{"compound": "K3SrNp2O9", "space_group": "P3m1, No. 156", "method": "r2SCAN+U", "number of electrons in occupied 2p states per O atom": 4.7, "DOS-weighted average of E − E_VBM over occupied O 2p states [eV]": -1.80}